compound; space group; method; remark; magnetic moment [Bohr magnetons per atom]
Cs2RbHgF6; Fm-3m; r2SCAN; the magnetic order is undecided; 0.10
Sr5Mn2O9; Cm; r2SCAN+U; -; 0.00